Calculated properties

HSEsol run on ordered W0.5Mo0.5S1.5Se0.5 (P3m1) finished: computed minimum direct band gap = 2.231 eV
r2SCAN meta-GGA run on Cu2FCl (P4/mmm), at 2 GPa finished: computed minimum direct band gap = 1.495 eV
r2SCAN meta-GGA run on Ba2TiPbO6 (P4/mmm), at 10 GPa finished: computed minimum direct band gap = 1.381 eV
HSE06 hybrid DFT run on Mg6ZnS7 (R-3m), -2.25% biaxial strain in the (0001) plane finished: computed minimum direct band gap = 3.360 eV
HSE06 hybrid DFT run on ordered Mg0.5Zn0.5Te (P3m1), +2% biaxial strain in the (0001) plane finished: computed minimum direct band gap = 1.898 eV
HSE06@PBE run on WSTe (R3m), +1% biaxial strain in the (0001) plane, other dimensions held finished: computed minimum direct band gap = 1.940 eV
DFT-LDA run on BiSbTe3, sheet finished: computed minimum direct band gap = 0.974 eV
GW (G₀W₀@PBE) run on LiTaO3 (Pm-3m) finished: computed minimum direct band gap = 4.380 eV [lab value: LiTaO3 (R3c): smallest direct gap 4.9 eV (298 K)]